Simulation summary

According to r2SCAN+rVV10, the rhodium tin telluride RhSnTe₄ (space group C2/m, #12) has an unscreened plasma frequency of 2.58 eV, a √⟨v_F²⟩ of 3.84 ×10⁵ m/s, a λ × ρ0 of 31.1 ×10⁻¹⁶ Ω m², a ħω_p,min of 1.87 eV, a largest principal value of ωp of 3.38 eV and a figure of merit ρλ along the optimal transport axis of 19.1 ×10⁻¹⁶ Ω m².